{"formula": "step in which adsorbed CH₃N(CH)CH₃ and adsorbed O react to give adsorbed CH₃N(C)CH₃ and adsorbed OH on Ru(0001)", "xc": "harmonic transition-state theory on optB88-vdW//rev-vdW-DF2", "remark": "the same calculation in rev-vdW-DF2 missed its lab check on barriers", "log10 of the forward rate constant in s⁻¹ (200 °C, per site at unit coverages)": 0.7, "log10 of the forward rate constant in s⁻¹ (300 °C, per site at unit coverages)": 3.0, "log10 of the forward rate constant in s⁻¹ (400 °C, per site at unit coverages)": 4.6, "log10 of the backward rate constant in s⁻¹ (300 °C, per site at unit coverages)": 3.0}
{"formula": "MoCl₅(ads) → MoCl₄(ads) + Cl(ads) on Mo(110) at a B precoverage of 23.2 nm⁻²", "case": "slab cell with a surface area of 1.12 nm²", "xc": "harmonic transition-state theory on RPBE//rev-vdW-DF2", "remark": "the saddle is mainly another motion than the bond's breaking; further bonds break past the saddle", "log10 of the forward rate constant in s⁻¹ (200 °C)": 6.9, "log10 of the forward rate constant in s⁻¹ (300 °C)": 7.8, "log10 of the forward rate constant in s⁻¹ (400 °C)": 8.4, "log10 of the reaction probability per collision from the gas (300 °C)": -7.1}